With DFT-r2SCAN, we obtain for amorphous C63Si32H5 at 2.841 g/cm³ (remark: a learned potential made the glass) a static k value of 12.8.

Calculations on a-Se0.5In0.2S0.16Ge0.14 with DFT-r2SCAN (remark: a learned potential made the glass) yield a static k value of 12.6.

Calculations on a-Sn0.62Ge0.3In0.08O1.96 with DFT-r2SCAN (remark: a learned potential made the glass) yield a static k value of 14.3.

With DFT-r2SCAN, we obtain for amorphous silicon boron aluminum oxynitride (B/(Si+B+Al) = 0.36, Al/(Si+B+Al) = 0.24, N/(N+O) = 0.3) (remark: a learned potential made the glass) a static k value of 5.78.

Calculations on amorphous silicon-carbon-nitrogen-hydrogen (20 at.% Si, 15 at.% C, 15 at.% N and 50 at.% H, mass density 1.831 g cm⁻³) with DFT-r2SCAN (remark: a learned potential made the glass) yield a static k value of 4.85.

With DFT-r2SCAN, we obtain for a-Lu0.4Hf0.38Ta0.22O1.91 (remark: a learned potential made the glass) a static k value of 16.6.

With DFT-r2SCAN, we obtain for a-Si0.7Al0.3O1.85 (remark: a learned potential made the glass) a static k value of 4.77.

With DFT-r2SCAN, we obtain for amorphous Si20Ge5Te45Se30 (remark: a learned potential made the glass) a static k value of 11.9.

Calculations on a-Se0.49Ge0.36In0.09As0.06 with DFT-r2SCAN (remark: a learned potential made the glass) yield a static k value of 19.1.

Calculations on amorphous Ba38B31Si31 oxide with DFT-r2SCAN (remark: a learned potential made the glass) yield a static k value of 8.53.

With DFT-r2SCAN, we obtain for amorphous Al58Hf31Ti11 oxide (remark: a learned potential made the glass) a static k value of 13.6.

Calculations on amorphous boron-carbon-nitrogen-hydrogen (18 at.% B, 16 at.% C, 18 at.% N and 48 at.% H, mass density 2.322 g cm⁻³) with DFT-r2SCAN (remark: a learned potential made the glass) yield a static k value of 6.90.

With DFT-r2SCAN, we obtain for amorphous Si59La21B15Zr5 oxide (remark: a learned potential made the glass) a static k value of 7.71.

Calculations on amorphous silicon aluminum oxynitride (Al/(Si+Al) = 0.1, N/(N+O) = 0.85) with DFT-r2SCAN (remark: a learned potential made the glass) yield a static k value of 7.87.

With DFT-r2SCAN, we obtain for a-La0.5Ta0.24Hf0.21Pb0.05O1.82 (remark: a learned potential made the glass) a static k value of 23.1.

Calculations on amorphous silicon magnesium oxynitride (Mg/(Si+Mg) = 0.41, N/(N+O) = 0.09) with DFT-r2SCAN (remark: a learned potential made the glass) yield a static k value of 6.80.